First-principles data

Q: What does r2SCAN+rVV10 give for C12H17N3O7 [P-1, No. 2]?
A: The formation energy per atom is -0.47 eV/atom.

Q: What does r2SCAN+U give for ZnFe(CO3)2 [P-1]?
A: The formation energy per atom is -1.64 eV/atom.

Q: What does DFT (r2SCAN) give for MgHf2Ir2 intermetallic [P4/mbm, No. 127]?
A: The formation energy per atom is -0.79 eV/atom.

Q: What does DFT (r2SCAN) give for Mg2Pd2Zn3 intermetallic [C2/m, No. 12]?
A: The formation energy per atom is -0.43 eV/atom.

Q: What does DFT (r2SCAN) give for YSn2Ge [P4/mmm]?
A: The formation energy per atom is -0.36 eV/atom.

Task: estimate the DFT (r2SCAN) result for MoCr4Ir intermetallic [F-43m, No. 216].
Answer: formation energy per atom 0.15 eV/atom

Task: estimate the DFT (r2SCAN) result for Zr2VSi2 [P4/mbm].
Answer: formation energy per atom -0.82 eV/atom

Q: What does r2SCAN+rVV10 give for ZnMnTeSe [R3m, No. 160]?
A: The formation energy per atom is -0.70 eV/atom.

Task: estimate the DFT (r2SCAN) result for Y9Mg4Pt intermetallic [P63/mmc, No. 194].
Answer: formation energy per atom -0.29 eV/atom

Q: What does DFT (r2SCAN) give for MgZr2Ti intermetallic [P4/mmm, No. 123]?
A: The formation energy per atom is 0.01 eV/atom.

Task: estimate the r2SCAN+rVV10 result for C11H16Cl2N2OPd [C2, No. 5].
Answer: formation energy per atom -0.22 eV/atom

Task: estimate the DFT (r2SCAN) result for V2FeSi2 (vanadium iron silicide) [C2/m, No. 12].
Answer: formation energy per atom -0.34 eV/atom

Q: What does DFT (r2SCAN) give for YRhF6 (yttrium rhodium fluoride) [R-3, No. 148]?
A: The formation energy per atom is -3.08 eV/atom.

Task: estimate the DFT (r2SCAN) result for Ca3Pt7Ga2 [R-3m].
Answer: formation energy per atom -0.97 eV/atom

Q: What does DFT (r2SCAN) give for V3C (vanadium carbide) [Cmcm, No. 63]?
A: The formation energy per atom is -0.40 eV/atom.

Task: estimate the r2SCAN+rVV10 result for Ti3P2S8 [P-3m1, No. 164].
Answer: formation energy per atom -0.98 eV/atom

Q: What does r2SCAN+rVV10 give for NaTlAgCl3 (sodium thallium silver chloride) [P21/m, No. 11]?
A: The formation energy per atom is -1.30 eV/atom.

Task: estimate the DFT (r2SCAN) result for PdNb2O6 (palladium niobium oxide) [C2/c, No. 15].
Answer: formation energy per atom -2.31 eV/atom

Task: estimate the DFT (r2SCAN) result for Ti2MnCoPt2Al2 [P-4m2, No. 115].
Answer: formation energy per atom -0.79 eV/atom

Task: estimate the DFT (r2SCAN) result for RhCu3 intermetallic [Pm-3m, No. 221].
Answer: formation energy per atom 0.04 eV/atom

Q: What does DFT (r2SCAN) give for Y2Sc3Pd2 intermetallic [C2/m, No. 12]?
A: The formation energy per atom is -0.53 eV/atom.

Task: estimate the DFT (r2SCAN) result for Au3InSn intermetallic [Pmmn, No. 59].
Answer: formation energy per atom -0.14 eV/atom

Task: estimate the DFT (r2SCAN) result for BaZn2F6 [C2/m].
Answer: formation energy per atom -3.09 eV/atom

Task: estimate the r2SCAN+rVV10 result for KTl3In2I6 (potassium thallium indium iodide) [C2/m, No. 12].
Answer: formation energy per atom -0.79 eV/atom

Q: What does DFT (r2SCAN) give for In12GeBi3 [P4/mmm]?
A: The formation energy per atom is 0.07 eV/atom.

Task: estimate the r2SCAN+rVV10 result for KPbTbBr6 (potassium lead terbium bromide) [P-31c, No. 163].
Answer: formation energy per atom -1.74 eV/atom

Task: estimate the r2SCAN+U result for TlPuO3(SeO3) [P1, No. 1].
Answer: formation energy per atom -1.55 eV/atom

Q: What does DFT (r2SCAN) give for Co4NiIn5 intermetallic [P4/mmm, No. 123]?
A: The formation energy per atom is 0.12 eV/atom.

Task: estimate the r2SCAN+rVV10 result for C12H12Cl2CuN2O10 [P-1, No. 2].
Answer: formation energy per atom -0.23 eV/atom

Q: What does DFT (r2SCAN) give for ZrFe4Ga8 [I4/mmm]?
A: The formation energy per atom is -0.20 eV/atom.

Task: estimate the DFT (r2SCAN) result for RaSr3Ti4O12 (radium strontium titanium oxide) [P4/mmm, No. 123].
Answer: formation energy per atom -3.40 eV/atom

Q: What does DFT (r2SCAN) give for Pd3Cd2In2 intermetallic [R-3m, No. 166]?
A: The formation energy per atom is -0.49 eV/atom.